First-principles data

[r²SCAN] 1.4×10²¹ cm⁻³ Be-doped GaAlAs2 (P-4m2 host, Ga-site dopant fraction 12.5%), periodically doped ordered alloy, neutral dopants in the -42m-symmetric configuration, cell held at the pristine r2SCAN size and shape (remark: not checked against measurements): mean NN distance d_NN of Be = 2.309 angstrom, shift of Be away from its nominal lattice site = 0.00 angstrom, average first-nearest-neighbor (1NN) distance at the host site prior to substitution = 2.460 angstrom